formula  space group  case  functional  result
Si2Se  -  sulfur dopant on a selenium site (S_Se) in a sheet, 1 in 16  HSE06  theoretical largest eigenvalue gap in the neighborhood of the Fermi level 0.709 eV; theoretical HOMO-LUMO energy gap ΔEHL 0.709 eV
ordered Sn0.5Ge0.5Sb2Te4  C2/m  nanosheet, 1 layer  r2SCAN  EA 4.16 eV